Simulation summary

PdCaAs in P-6m2, No. 187 was studied in DFT-HSE06, where its theoretical energy band gap equals 0.0 eV.
D022 InPd<sub>3</sub> (at a pressure of 7.5 GPa) was studied in DFT-HSE06, where its theoretical energy band gap equals 0.0 eV.